Calculated properties

Task: estimate the DFT (r2SCAN) result for the (010) facet of monoclinic CaCu2Sn2 [C2/m, no. 12] (terminated by CaCu2Sn2 over CaCu2Sn2).
Answer: vacuum work function 4.10 eV

Task: estimate the DFT (r2SCAN) result for the (31-1) facet of monoclinic Ba2Cu(BO3)2 [C2/m, no. 12] (terminated by O over B).
Answer: energy of occupied surface states above the valence band maximum 0.69 eV and directionally averaged tensile surface stress -0.1 N/m

Q: What does DFT (r2SCAN) give for the (100) facet of orthorhombic MnFe5 [Amm2, no. 38] (terminated by 3 Fe over MnFe2)?
A: The vacuum work function is 4.89 eV.

Task: estimate the DFT (r2SCAN) result for the (111) facet of γ′-tetrairon mononitride (terminated by a half layer of N over 4 Fe).
Answer: N surface-atom displacement along the outward normal, referenced to the slab center -0.01 Å

Q: What does hybrid DFT (HSE06) give for silicon incorporated on the germanium sublattice complexed with nitrogen incorporated on the oxygen sublattice in α-quartz germanium(IV) oxide [P3121, no. 152] (remark: the host may rearrange around N_O–Si_Ge(+2))?
A: The trap level E_t − E_v (+2/+1) is 1.10 eV and the trap depth E_c − E_t (+2/+1) is 4.36 eV.

Q: What does hybrid DFT (HSE06) give for hafnium incorporated on the silicon sublattice complexed with carbon incorporated on the silicon sublattice in quartz (silicon(IV) oxide) [P3221, no. 154] (remark: C_Si–Hf_Si(-2) can rearrange into a lower defect; C_Si–Hf_Si(-2) has rearranged away from the named sites; the host may rearrange around C_Si–Hf_Si(-2); C_Si–Hf_Si can rearrange into a lower defect)?
A: The metastable trap level E_t − E_v (-1/-2) is 6.61 eV and the metastable trap depth E_c − E_t (-1/-2) is 1.17 eV.

Task: estimate the RPA+ on HSE06's orbitals result for interstitial molybdenum (Mo(i)) diffusion in C (carbon) (diamond-cubic, charge state 0) (remark: At the highest saddle the closed shell isn't the lowest electronic state; The program warned of excitonic_instability).
Answer: E_m (3D) 4.33 eV

Task: estimate the DFT (r2SCAN) result for a pair of Li_U and U_Li antisite defects in rhombohedral Li6UO6 (hexalithium uranate) [R-3m, no. 166] (charge: 0).
Answer: swap energy ΔE_swap for two nearby atoms 5.39 eV

Task: estimate the hybrid DFT (HSE06) result for the (112) facet of tetragonal Mg5SeS4 [I4/mmm, no. 139] (terminated by MgS over MgS, MgS and MgS, from the bulk band edges).
Answer: electron affinity χ 2.37 eV

Q: What does hybrid DFT (HSE06) give for niobium incorporated on the hafnium sublattice complexed with magnesium incorporated on the hafnium sublattice in baddeleyite-type hafnium(IV) oxide (remark: the host may rearrange around Mg_Hf–Nb_Hf(+1))?
A: The μ_spin(q = +1) is 0 μB.

Q: What does r²SCAN+rVV10 with HSE06 band edges give for Tm on Ba's site in Ba2SiSe4 [P21/m] (site 2e at 0.21 0.25 0.04) (remark: 4f levels left out)?
A: The trap level E_t − E_v (-1/-3) is 2.80 eV and the trap depth E_c − E_t (-1/-3) is 0.45 eV.

Q: What does hybrid DFT (HSE06) give for titanium incorporated on the magnesium sublattice complexed with nitrogen incorporated on the oxygen sublattice in rock-salt magnesium monoxide?
A: The E_b for E_F at midgap (positive if bound) is 2.18 eV, the E_b for E_F at the CBM (positive if bound) is 0.22 eV and the E_b for neutral pair from neutral constituents (positive if bound) is 3.89 eV.

Q: What does DFT (r2SCAN) give for the (31-2) facet of monoclinic Bi2MnS4 [C2/m, no. 12] (terminated by S over Bi, S and BiS2, from the bulk band edges)?
A: The electron affinity χ is 3.46 eV.

Q: What does DFT (r2SCAN) give for the (101) facet of orthorhombic SmPdGa [Pnma, no. 62] (terminated by Sm over Pd, Sm and Ga)?
A: The directionally averaged tensile surface stress is 1.2 N/m.

Task: estimate the DFT (r2SCAN) result for the (101) facet of orthorhombic Ti4GeSi7 [I212121, no. 24] (terminated by a half layer of Ti over Si and Ge).
Answer: vacuum work function 3.89 eV

Task: estimate the hybrid DFT (HSE06) result for the (100) facet of tetragonal CuN3 (cuprous azide) [I41/amd, no. 141] (terminated by CuN3 over N, from the bulk band edges).
Answer: ionization potential (IP) 5.14 eV

Task: estimate the DFT (r2SCAN) result for the (001) facet of orthorhombic TiNiP [Pnma, no. 62] (terminated by Ni over P).
Answer: vacuum work function 4.47 eV

Q: What does r²SCAN+rVV10 give for monoclinic In2Ta3Cl9 [C2/m, no. 12]?
A: The Ta–Cl nearest-neighbor distance is 2.46 Å and the In–Cl nearest-neighbor distance is 2.90 Å.

Q: What does r²SCAN+rVV10 give for monoclinic Nb2RhS6 [C2/m, no. 12]?
A: The Rh–S nearest-neighbor distance is 2.31 Å and the Nb–S nearest-neighbor distance is 2.47 Å.

Q: What does DFT (r2SCAN) give for the (11-2) facet of monoclinic Cu3GaAl2Se6 [C2, no. 5] (terminated by 3 Cu over 3 Se, 3 Cu, 3 Se and Ga2Al, from the bulk band edges)?
A: The electron affinity χ is 3.97 eV.

Q: What does hybrid DFT (HSE06) give for the (0001) facet of trigonal Sr2MgH6 [P-3m1, no. 164] (terminated by Sr over 3 H, from the bulk band edges)?
A: The ionization potential (IP) is 4.16 eV.

Q: What does DFT (r2SCAN) give for Fe at infinite dilution in orthorhombic Zr3CuO [Cmcm, no. 63] (remark: it replaces Cu)?
A: The solution energy referenced to the solute chemical potential at saturation is 0.13 eV, the volume change ΔV is -1.1 Å³ per solute atom and the magnetic moment m of the solute is 2.0 μB.

Q: What does r²SCAN+rVV10 give for the (121) surface of BaGa2As2 [P21/c] (ending in Ga over Ga and BaGaAs)?
A: The Ga surface-atom displacement along the outward normal, referenced to the slab center is -0.56 Å.

Q: What does DFT (r2SCAN) give for the (101) surface of NdRh2P2 [P4/nmm] (ending in half a plane of Nd over RhP)?
A: The E_surf is 1.24 J/m².